Task: estimate the optB88-vdW on rev-vdW-DF2 geometries result for an ordered monolayer of the thiol C11H24OS (R-SH → RS* + ½ H2, R = 11-hydroxyundecyl) on bare Mo(110) surface (molecules packed at 4.77 per nm², 1 to a cell) (remark: this kind of calculation missed its lab check; such changes were mostly too negative; noisy by about 0.05 eV).
Answer: change in work function on coating -2.70 eV

Q: What does ωB97X-D3(BJ) give for gaseous n-C3F7⁻ (singlet, anion of: heptafluoropropyl radical)?
A: The shortest C-F bond length is 1.338 Å, the longest C-F bond length is 1.430 Å, the shortest C-C bond length is 1.524 Å and the longest C-C bond length is 1.550 Å.

Q: What does PBEsol (partly with r2SCAN force constants) + T-matrix and Boltzmann transport give for the O vacancy in rutile tin(IV) oxide (defect charge q = 0, n_def = 1 × 10^20 cm^-3, orientation-averaged) (remark: the same calculation in r2SCAN missed its lab check; a lower structure may have been missed; this charge state may not be the stable one)?
A: The lattice thermal conductivity at 200 K is 30.3 W/(m K), the lattice thermal conductivity at 400 K is 17.5 W/(m K) and the lattice thermal conductivity at 600 K is 12.3 W/(m K).

Task: estimate the DFT (r2SCAN) result for an In atom (bonded to 5 O and 1 H; to 6 O without the defect; 2.40 Å from the defect) at interstitial H (charge -1; as H on metal; nearest metals Zn at 1.6 Å, In at 1.9 Å, In at 2.4 Å, In at 3.1 Å and In at 3.2 Å) in amorphous phase of In-Ga-Zn-O with 4:2:3 cation stoichiometry (remark: not checked against measurements; a learned potential made the glass; usually not the lowest form at this charge; includes a lasting rearrangement of the glass; without the cell's charged background, about 0.2 eV higher per unit of positive charge; with the core hole its sign may differ).
Answer: initial-state In 1s binding-energy shift (relative to its element's mean in the defect-free film) 0.11 eV and initial-state In 1s binding-energy shift (relative to the same atom without the defect) 0.33 eV

Q: What does r2SCAN + spin-orbit coupling + Boltzmann transport with a constant relaxation time give for RbAgF3 (I4/mcm) (DFT-r2SCAN optimised crystal structure) (remark: the same calculation in r2SCAN missed its lab check on Hall coefficients for a constant mean free path; the mean Hall coefficient's sign depends on the scattering that is assumed)?
A: The ordinary weak-field Hall coefficient at 295 K (negative if electron-like) (field along a) is 1.84 ×10⁻¹⁰ m³/C, the ordinary weak-field Hall coefficient at 295 K (negative if electron-like) (field along c) is 8.01 ×10⁻¹⁰ m³/C and the ordinary weak-field Hall coefficient at 295 K (negative if electron-like) (averaged over directions) is 3.89 ×10⁻¹⁰ m³/C.

Q: What does hybrid DFT (HSE06) give for Zr substituting for C in 3C-carborundum (F-43m) (each chemical potential set to the energy per atom of the pure element) (remark: a hybrid suits this metal reservoir poorly; not checked against measurements)?
A: The formation energy with Fermi level in mid gap is 8.23 eV, the most stable charge with Fermi level in mid gap is 2 e, the formation energy with Fermi level at valence band top (charge +4) is 5.45 eV, the formation energy with Fermi level at valence band top (charge +3) is 5.56 eV, the formation energy with Fermi level at valence band top (charge +2) is 6.00 eV and the formation energy with Fermi level at valence band top (charge +1) is 7.44 eV.

Task: estimate the r2SCAN ΔSCF on r2SCAN+rVV10 geometries result for a C atom (in a molecule with no bond to the surface; bonded to O and 2 C; one of 2 alike) of intact adsorbed hexafluoroacetylacetone (enol) on a-SiO2 (4.1 OH/nm²) (0.69 nm⁻² coverage) (remark: its lab check passed, but had no case like this; one small patch, and a learned potential made the glass; the surface is metastable, as it has a lower form).
Answer: core-level C 1s binding energy (from the vacuum level of the adsorbate-free surface, calibrated to one measured line) 293.72 eV

Q: What does r2SCAN+rVV10 give for an unsupported (011) nanosheet comprising 8 cationic layers of orthorhombic Pca21-Hf0.5Zr0.5O2 (c is the polar axis, cation planes alternate between Hf and Zr, top and bottom surfaces each have 1 O replaced by 1 × 2 Cl per cell (37 Å²), face names follow the as-cut polarization) (remark: not checked against measurements; the film left that phase as it relaxed, and what it became depends on the search)?
A: The spacing between cation layers 7 and 8 (counted from the polarization's positive face) is 1.538 Å.

Q: What does ωB97M-V//r2SCAN+rVV10 give for the reaction Hf(NMe2)4 → Hf(NMe2)3* + NMe2* (dissociative adsorption) on bare monoclinic ZrO2(-111) (1.33 nm² cell) (remark: not checked against measurements)?
A: The adsorption energy before reaction (negative if bound) is -4.11 eV, the reaction energy (from the separated reactants to the product) is -3.49 eV and the reaction energy (from the separated reactants to the product, at the best site found) is -4.33 eV.

Q: What does ωB97M(2)//PBE0-D3(BJ) give for the gas-phase reaction B(iBu)Cl2 → BCl2 + iBu (remark: not checked against measurements)?
A: The bond dissociation enthalpy at 298 K is 440.1 kJ/mol.

Q: What does harmonic transition-state theory on optB88-vdW//rev-vdW-DF2 give for the reaction CH2CHCHCH2* → CH2CHCHCH* + H* on Si-terminated tetragonal MoSi2(112) (remark: the same calculation in rev-vdW-DF2 missed its lab check on barriers)?
A: The log10 of the forward rate constant in s⁻¹ (200 °C) is -3.2, the log10 of the forward rate constant in s⁻¹ (300 °C) is -0.4, the log10 of the forward rate constant in s⁻¹ (400 °C) is 1.6, the log10 of the backward rate constant in s⁻¹ (300 °C, per site at unit coverages) is 1.1 and the log10 of the reaction probability per collision from the gas (300 °C) is -0.1.

Task: estimate the DFT (PBEsol) result for the 8-formula-unit anatase TiO2 supercell with 4 Si substituted for Ti (quasi-random site occupation (one cell), zero-stress geometry) (remark: the same calculation in r2SCAN+rVV10 missed its lab check; these methods wrongly put other TiO2 phases below rutile).
Answer: energy relative to the rutile phase 17.6 meV per formula unit

Task: estimate the RPBE//r2SCAN+rVV10 result for the reaction Sn* + 4 F* + 2 PMe3(g) → Sn vacancy + SnF4(PMe3)2(g) at a top Sn atom (originally bonded to 6 F) on SnF4(001) (1.65 nm² slab cell) (remark: not checked against measurements).
Answer: overall reaction energy per atom removed -0.19 eV

Task: estimate the RPBE ΔSCF on r2SCAN+rVV10 geometries result for a surface O atom (bonded to H, and to Si of the adsorbate; 1.8 Å above the adsorbate-free surface's top heavy atom) beside reacted SiH3Cl (split into ClSi (on Ir and O), 2 × H (on Ir) and OH (with O from the slab, with no bond to the surface)) on Ir(111) with one fcc-bound O atom per four top-layer Ir atoms (2×2 periodicity) (0.98 nm⁻² coverage) (remark: its lab check passed, but had no case like this; other products may be lower).
Answer: core-level O 1s binding energy (from the Fermi level, calibrated to one measured line) 531.33 eV

Task: estimate the HSE06-D3(BJ)//r2SCAN+rVV10 with a ωB97M-V cluster correction result for the reaction Si4H10(g) → Si2H5* + Si2H5* (dissociative adsorption) at two bonded surface atoms (bare Si and bare Si) on otherwise H-covered Si(110) (1.25 nm² cell) (remark: r2SCAN+rVV10 missed its lab check on barriers; a lower path may exist; crowded by its periodic images).
Answer: activation barrier (from the adsorbed state) 0.73 eV, transition-state energy (relative to the separated reactants) -0.14 eV, reverse barrier 2.65 eV and overall barrier (largest rise from any state to a later one) 0.73 eV

Task: estimate the DFT (r2SCAN) result for a Ga atom (bonded to 4 O; 3.86 Å from the defect) at an O vacancy (charge +2; the missing O was bonded to 3 Ga; nearest metals Ga at 2.0 Å, Ga at 2.2 Å, Ga at 2.3 Å, Ga at 3.2 Å and Ga at 3.9 Å) in a-In-Ga-O (cation ratio In:Ga = 1:5) (remark: such values missed their lab check; a learned potential made the glass).
Answer: quadrupole coupling C_Q of ⁷¹Ga -18.3 MHz and field-gradient asymmetry η 0.89

Task: estimate the PBEsol on HSE06 geometries result for the model's 3 Hf atoms bonded to seven O in the amorphous HfSiO4 in a stack of HfSiO4 on (001)-oriented Si (remark: atoms' shifts narrowly missed their lab check; one small model of the interface; the frozen core made Hf's shifts 21% too large in test molecules).
Answer: mean initial-state Hf 4f binding-energy shift (relative to the mean line inside the amorphous HfSiO4) -0.01 eV, lowest initial-state Hf 4f binding-energy shift (relative to the mean line inside the amorphous HfSiO4) -0.60 eV and highest initial-state Hf 4f binding-energy shift (relative to the mean line inside the amorphous HfSiO4) 0.68 eV

Q: What does RPBE//rev-vdW-DF2 give for the reaction Ta(CH3C(CH2)(CH3)N)(N(CH3)2)3* → Ta(N(CH3)2)3* + CH3C(CH2)(CH3)N* on Si-terminated TaSi2(10-12) (remark: this method puts whole depositions too far uphill)?
A: The reaction energy (each species adsorbed separately) is -1.37 eV.

Task: estimate the PBEsol on r2SCAN+rVV10 geometries result for Mg-substituted rutile TiO2 (8-f.u. supercell, 1 Mg_Ti, 1 oxygen vacancy) ((101) film strained to lattice-match IrO2, minimum-energy configuration among those sampled, P1 space group, ideal rutile coordinate system) (remark: this method missed its lab check; for one orientation of the dopants).
Answer: optical permittivity along a 6.23, optical permittivity along b 6.04 and optical permittivity along c 6.87

Task: estimate the ωB97X-D3(BJ) result for gaseous AlMe(OSiMe3) (name: methyl(trimethylsiloxo)aluminium).
Answer: Al-C distance (center to ligand) 1.967 Å, Al-O distance 1.692 Å and C-Al-O angle 116 degrees

Q: What does r2SCAN+rVV10 give for polar orthorhombic (Pca21) HfO2 with Fe on 12.5% of the cation sites and compensating vacancies on 3.12% of the O sites (stress-free, one quasi-random Hf28Fe4O62 cell, single domain, axis 1 the long one and 3 along the polarization as counted from fluorite)?
A: The clamped-ion piezoelectric constant e33 is 0.49 C/m², the internal-strain part of the piezoelectric constant e33 is -1.63 C/m² and the clamped-ion elastic constant C33 is 442 GPa.

Task: estimate the DFT (r2SCAN) result for an O atom (bonded to 3 Ga at 1.88 to 1.90 Å) (the highest in coupling of 3 such) in amorphous Ga2O3 (defect-free, quenched sample 1) (remark: such values missed their lab check; a learned potential made the glass).
Answer: quadrupole coupling C_Q of ¹⁷O 6.12 MHz and field-gradient asymmetry η 0.55

Task: estimate the RPBE result for Al5Mo (R-3c) (remark: not checked against measurements).
Answer: Schottky defect formation energy per formula unit (defects far apart) 4.90 eV, antisite pair formation energy (defects far apart) 2.97 eV and Al Frenkel pair formation energy (defects far apart) 5.06 eV

Q: What does transition-state theory on rev-vdW-DF2//r2SCAN+rVV10 give for the reaction Ru(dmpd)2 → C14H21Ru* + H* (by C-H scission; Ru(dmpd)2 = bis(2,4-dimethylpentadienyl)ruthenium) on clean W(110) surface (10 Pa gas pressure, 1.13 nm² cell) (remark: this method missed its lab check on sticking probabilities; crowded by its periodic images; the adsorbed molecule has a nearly broken bond)?
A: The log10 of the net rate per site in s⁻¹, ignoring competing reactions (150 °C) is 4.2, the log10 of the net rate per site in s⁻¹, ignoring competing reactions (250 °C) is 4.1, the log10 of the net rate per site in s⁻¹, ignoring competing reactions (350 °C) is 4.1 and the log10 of the net rate per site in s⁻¹, ignoring competing reactions (450 °C) is 4.1.